DFT results

Li2CdF4 (C2/m) was studied in DFT-r2SCAN, where its εs equals 7.2.
TcHfN (#129) was studied in DFT (LDA), where its attenuation length at a wavelength of 30.4 nm from time-dependent DFT equals 6.5 nm, its attenuation length at a wavelength of 58.4 nm from time-dependent DFT equals 6.1 nm, its R(30.4 nm) from TDDFT equals 3.57 % and its R(58.4 nm) from TDDFT equals 21.1 %.